DFT results

Crystal  Space group  Functional  Formation energy per atom [eV per atom]
Ba5As2OTe  P4/mmm  DFT-HSE06  -1.7